[r2SCAN+rVV10] amorphous HfO2 surface with an OH density of 6.7 nm⁻², reaction C2H3O2* + H2O → AcOH + OH* at a full inhibitor layer of acetic acid (bound by AcOH + OH* → C2H3O2* + H2O; 6.7 per nm²), lateral cell area: 1.19 nm² (remark: this method missed its lab check on layers' densities and losses; one patch of a glass that a learned potential made): reaction energy (from the separated reactants to the adsorbed products) = 0.25 eV, reaction energy (from the separated reactants to the separated products) = 1.03 eV, desorption energy of the gaseous product = 0.78 eV
[optB88-vdW//r2SCAN+rVV10] model Ru native oxide: disordered RuO2 overlayer on Ru(0001), 3.8 OH per nm², reaction Hf(NMe2)4 → C8H23HfN4* + H* (by C-H scission; Hf(NMe2)4 = tetrakis(dimethylamido)hafnium) at a full inhibitor layer of bis(dimethylamino)dimethylsilane (bound by SiMe2(NMe2)2 + H* → SiC4H12N* + C2H7N; 1.9 per nm²), lateral cell area: 1.57 nm² (remark: not checked against measurements; its electronic state is in doubt; one patch of a glass that a learned potential made): transition-state energy (relative to the separated reactants) = -0.14 eV, activation barrier (from the adsorbed state) = 0.99 eV, shift of the transition-state energy by the inhibitor (inhibited less uninhibited surface, each at its best site) = 1.78 eV, reaction energy (from the separated reactants to the adsorbed products) = -2.04 eV
[RPBE//r2SCAN+rVV10] clean rhodium (111) surface, reaction MoOCl4 → MoCl4* + O*, lateral cell area: 0.99 nm² (remark: r2SCAN+rVV10 missed its lab check on barriers; a lower path may exist; a lower, reacted state exists; its electronic state is in doubt; r2SCAN+rVV10's magnetism here may be an artefact): activation barrier (from the adsorbed state) = 0.78 eV
[RPBE//r2SCAN+rVV10] bare cubic TaN(100), distorted, reaction RuCpEt(CO)2 → RuC9H10O2* (in which its C bonds to the surface's N; RuCpEt(CO)2 = dicarbonyl(cyclopentadienyl)(ethyl)ruthenium), 1.54 nm² cell (remark: not checked against measurements; a structure isn't fully relaxed; its electronic state is in doubt; the ideal slab's distortion is peculiar to this cell): reaction energy (from the separated reactants to the adsorbed products, with the surface annealed) = -0.24 eV
[transition-state theory on optB88-vdW//r2SCAN+rVV10] hydroxylated wurtzite ZnO(0001), with 5.6 bridging OH per nm², MoCl5 adsorbed, 1.08 nm² cell, gas at 10 Pa (remark: not checked against measurements; includes a rearrangement of the surface; the polar slab has an unscreened field): log10 of the equilibrium fractional coverage by the intact molecule, ignoring reactions (250 °C) = 0.0
[transition-state theory on rev-vdW-DF2//r2SCAN+rVV10] pristine TiN(100), Mo(CO)6 adsorbed on a full inhibitor layer of CF3COOH (bound by CF3COOH → C2O2F3* + ½ H2; 5.6 per nm²), less one molecule per cell,, in-plane cell area 1.78 nm², pressure of the gas 10 Pa (remark: not checked against measurements; with estimated vibrations): log10 of the equilibrium fractional coverage by the intact molecule, ignoring reactions (250 °C) = -8.1
[transition-state theory on r2SCAN+rVV10 (no better than guessing on published processes)] Si(100)-(2×1), with one NH2 and one H on each dimer, and every NH2 on the same side of the row versus amorphous SiO2 with 4.1 OH per nm², initial uptake of HfCl4 with no inhibitor, at 10 Pa precursor (remark: this method missed its lab check on sticking probabilities; first steps on ideal surfaces, not a film's selectivity; one patch of a glass that a learned potential made; the limits are for a further step that takes 1 s or no time; the slab has a lower form; this approach missed its lab check on selectivity; uptake on nitrided Si is rough): lower limit of log10 of the uptake rate on nitrided Si over that on SiO2 (250 °C) = -1.6, upper limit of log10 of the uptake rate on nitrided Si over that on SiO2 (250 °C) = 0.0
[transition-state theory on r2SCAN+rVV10] clean iridium (111) surface, reaction Ru(EtCp)2 → Ru(EtCp)* + EtCp* (Ru(EtCp)2 = bis(ethylcyclopentadienyl)ruthenium) at a full inhibitor layer of aniline (bound by aniline → aniline*; 1.3 per nm²), in-plane cell area 1.59 nm², pressure of the gas 10 Pa (remark: not checked against measurements; from a constrained structure, not a true saddle; the top may be a constrained point on the way into the layer; with estimated vibrations): Arrhenius activation energy of the reaction from the adsorbed state (250 °C) = 0.64 eV, log10 of the prefactor of the reaction from the adsorbed state in s⁻¹ (250 °C) = 12.7, log10 of the rate constant of the reaction from the adsorbed state in s⁻¹ (250 °C) = 6.5, log10 of the reverse rate constant in s⁻¹ (250 °C) = -0.9, log10 of the forward rate per site in s⁻¹, ignoring the reverse reaction (250 °C) = 4.0
[optB88-vdW//r2SCAN+rVV10] clean ruthenium (0001) surface, tricarbonyl(trimethylenemethane)ruthenium adsorbed on a full inhibitor layer of benzenethiol (bound by PhSH → C6H5S* + ½ H2; 1.9 per nm²), less one molecule per cell,, lateral cell area: 1.57 nm² (remark: not checked against measurements): molecular adsorption energy (negative if bound) = -2.97 eV
[transition-state theory on optB88-vdW//r2SCAN+rVV10] clean tungsten (110) surface, reaction C6H9* + H2 → BuCCH + H* at a full inhibitor layer of 1-hexyne (bound by BuCCH → C6H9* + ½ H2; 5.4 per nm²), in-plane cell area 1.48 nm², pressure of the gas 10 Pa (remark: r2SCAN+rVV10 missed its lab check on layers' densities and losses): Arrhenius activation energy of desorption of the gaseous product (250 °C) = 3.83 eV, log10 of the rate constant of desorption of the gaseous product in s⁻¹ (250 °C) = -16.4
[transition-state theory on rev-vdW-DF2//r2SCAN+rVV10] amorphous SiO2 with 4.1 OH per nm², reaction O-[C3H9Si]* + AlH3(NMe3) → O-AlH2(NMe3)* + [C3H9Si]H (AlH3(NMe3) = trihydrido(trimethylamine)aluminium) at a full inhibitor layer of (dimethylamino)trimethylsilane (bound by SiMe3(NMe2) + H* → SiC3H9* + C2H7N; 2.8 per nm²), less one molecule per cell,, 1.45 nm² cell, gas at 10 Pa (remark: not checked against measurements; from a constrained structure, not a true saddle; one patch of a glass that a learned potential made; the slab has a lower form; with estimated vibrations): log10 of the rate constant of the reaction from the adsorbed state in s⁻¹ (250 °C) = 1.0
[transition-state theory on ωB97M-V//r2SCAN+rVV10] amorphous Si3N4 with 4.3 NH2 and 4.3 NH per nm², carrying the product of N-H* + Ru(cymene)(chd) → N-Ru(cymene)(chd·H)*, reaction Ru(cymene)(chd·H)* + H2 → RuH(cymene)(chd·H)* + H* (with that H on an atom that held the fragment), in-plane cell area 1.16 nm², pressure of the gas 10 Pa (remark: not checked against measurements; a lower path may exist; its edge-sharing tetrahedra may be unusually reactive; one patch of a glass that a learned potential made; the product can fall back, so it assumes a further step that takes 1 s; the reference surface relaxed to a lower form; the slab has a lower form; the surface rearranged as it relaxed; with estimated vibrations): log10 of the net rate per site in s⁻¹, ignoring competing reactions (150 °C) = -11.6, log10 of the net rate per site in s⁻¹, ignoring competing reactions (250 °C) = -11.5, log10 of the net rate per site in s⁻¹, ignoring competing reactions (350 °C) = -11.5, log10 of the net rate per site in s⁻¹, ignoring competing reactions (450 °C) = -11.5
[transition-state theory on rev-vdW-DF2//r2SCAN+rVV10] clean molybdenum (110) surface, reaction Hf(MeCp)2Me2 → Hf(MeCp)Me2* + MeCp* (Hf(MeCp)2Me2 = dimethylbis(methylcyclopentadienyl)hafnium), in-plane cell area 1.12 nm², pressure of the gas 10 Pa (remark: this method missed its lab check on sticking probabilities; a higher saddle may lie on the way; crowded by its periodic images; the adsorbed molecule has a nearly broken bond; the saddle covers only part of the step; the saddle may be that of another motion; with estimated vibrations): log10 of the rate constant of the reaction from the adsorbed state in s⁻¹ (250 °C) = 12.1
[rev-vdW-DF2//r2SCAN+rVV10] clean platinum (111) surface, reaction Ru(acac)3 → C15H20O6Ru* + H* (by C-H scission; Ru(acac)3 = tris(acetylacetonato)ruthenium), lateral cell area: 1.67 nm² (remark: r2SCAN+rVV10 missed its lab check on barriers; its electronic state is in doubt; the adsorbed molecule has a nearly broken bond): activation barrier (from the adsorbed state) = 1.25 eV
[transition-state theory on r2SCAN+rVV10] amorphous MoO3 with 4.1 OH per nm² (a model of molybdenum's native oxide), carrying the product of Ru(chd)(CO)3 → Ru(chd)(CO)2* + CO, reaction Ru(chd)(CO)2* + H2 → RuH(CO)2(chd·H)*, in-plane cell area 1.46 nm², pressure of the gas 10 Pa (remark: not checked against measurements; its electronic state is in doubt; one patch of a glass that a learned potential made; the precursor's own reaction is doubtful; the product can fall back, so it assumes a further step that takes 1 s; with estimated vibrations): log10 of the net rate per site in s⁻¹, ignoring competing reactions (150 °C) = -6.6, log10 of the net rate per site in s⁻¹, ignoring competing reactions (250 °C) = -7.3, log10 of the net rate per site in s⁻¹, ignoring competing reactions (350 °C) = -7.8, log10 of the net rate per site in s⁻¹, ignoring competing reactions (450 °C) = -8.2
[transition-state theory on r2SCAN+rVV10] 2×1-reconstructed Ge(100) with both atoms of each dimer terminated by one H apiece, Mo(CO)6 adsorbed, lateral cell area: 1.28 nm² (remark: not checked against measurements): log10 of the rate constant of molecular desorption in s⁻¹ (150 °C) = 12.6
[transition-state theory on HSE06-D3(BJ)//r2SCAN+rVV10] amorphous Al2O3 slab terminated by 7.2 F per nm², methoxo(methyl)bis(methylcyclopentadienyl)hafnium adsorbed, lateral cell area: 2.22 nm² (remark: not checked against measurements; one patch of a glass that a learned potential made; the slab has a lower form): Arrhenius activation energy of molecular desorption (250 °C) = 2.17 eV, log10 of the rate constant of molecular desorption in s⁻¹ (150 °C) = -5.2, log10 of the rate constant of molecular desorption in s⁻¹ (250 °C) = -0.3, log10 of the rate constant of molecular desorption in s⁻¹ (350 °C) = 3.1, log10 of the rate constant of molecular desorption in s⁻¹ (450 °C) = 5.5
[r2SCAN+rVV10] clean copper (111) surface, bis(2,4-dimethylpentadienyl)ruthenium adsorbed, lateral cell area: 1.48 nm²: change in the cell's dipole moment on adsorption (positive if its positive end points outward) = 0.85 e Å, change in work function on adsorption = -1.04 eV, zero-point correction to the adsorption energy = -0.05 eV, harmonic entropy of adsorption (250 °C, 1 bar) = -177 J/(mol K)
[transition-state theory on optB88-vdW//r2SCAN+rVV10] amorphous WO3 with 4.1 OH per nm² (a model of tungsten's native oxide), carrying the product of O-H* + Mo(cht)(CO)3 → O-Mo(CO)3(cht·H)*, reaction Mo(CO)3(cht·H)* + H2 → MoH(CO)3(cht·H)* + H* (with that H on an atom that held the fragment), 1.46 nm² cell, gas at 10 Pa (remark: not checked against measurements; a lower path may exist; an unconfirmed saddle; one patch of a glass that a learned potential made; the precursor's own reaction is doubtful; with estimated vibrations): log10 of the rate constant of the reaction from the adsorbed state in s⁻¹ (250 °C) = -1.7
[transition-state theory on HSE06-D3(BJ)//r2SCAN+rVV10] monoclinic ZrO2(-111), hydroxylated (4.5 bridging OH per nm²), bis(acetylacetonato)dioxomolybdenum adsorbed, lateral cell area: 1.33 nm² (remark: not checked against measurements; includes a rearrangement of the surface): Arrhenius activation energy of molecular desorption (250 °C) = 2.06 eV, log10 of the rate constant of molecular desorption in s⁻¹ (150 °C) = -3.5, log10 of the rate constant of molecular desorption in s⁻¹ (250 °C) = 1.2, log10 of the rate constant of molecular desorption in s⁻¹ (350 °C) = 4.4, log10 of the rate constant of molecular desorption in s⁻¹ (450 °C) = 6.7
[r2SCAN+rVV10] Si(100)-(2×1), with one H on each dimer atom, carrying the product of MoOF4 → MoOF4* (with new covalent bonds, with further changes of bonds), reaction MoF4(μ-O)* + H2 → MoHF3(μ-O)* + HF, lateral cell area: 1.18 nm² (remark: not checked against measurements; a higher saddle may lie on the way; other bonds change too; the precursor's own reaction is doubtful; the saddle may be that of another motion): activation barrier (from the adsorbed state) = 0.89 eV, transition-state energy (relative to the separated reactants) = 0.77 eV, largest barrier from a minimum on the path itself = 1.33 eV
[r2SCAN+rVV10] H-terminated Si0.5Ge0.5(100)-(2×1) (one H per dimer atom), reaction Si-H* + MoO2Cl2 → Si-Cl* + MoHO2Cl, lateral cell area: 1.22 nm² (remark: not checked against measurements; one random arrangement of the alloy): reaction energy (from the separated reactants to the adsorbed products) = 0.05 eV, reaction energy (from the separated reactants to the separated products) = 0.53 eV, desorption energy of the gaseous product = 0.49 eV
[transition-state theory on HSE06-D3(BJ)//r2SCAN+rVV10] amorphous Ta2O5 with 4.7 OH/nm² after CpRu(CO)2Et reacts as O-H* + RuCpEt(CO)2 → O-Ru(C5H5)(CO)2* + C2H6, H2 adsorbed, in-plane cell area 1.27 nm², pressure of the gas 10 Pa (remark: not checked against measurements; one patch of a glass that a learned potential made; the slab has a lower form): log10 of the equilibrium fractional coverage by the intact molecule, ignoring reactions (250 °C) = -7.7
[transition-state theory on rev-vdW-DF2//r2SCAN+rVV10] model of the native oxide film on cobalt, wurtzite CoO(0001) with bridging OH at a surface density of 5.7 nm⁻², MoCl5 adsorbed on a full inhibitor layer of butylphosphonic acid (bound by BuPO3H2 → PC4H10O3* + H*; 2.8 per nm²), less one molecule per cell,, lateral cell area: 1.40 nm² (remark: not checked against measurements; its electronic state is in doubt; this method nearly closes the oxide's gap; with estimated vibrations): Arrhenius activation energy of molecular desorption (400 °C) = 1.57 eV, log10 of the rate constant of molecular desorption in s⁻¹ (250 °C) = 2.6, log10 of the rate constant of molecular desorption in s⁻¹ (400 °C) = 5.9, log10 of the rate constant of molecular desorption in s⁻¹ (550 °C) = 8.1